Calculated properties

Y2Ni2O5 (No. 2) | r²SCAN+U | heat of formation: -2.65 eV/atom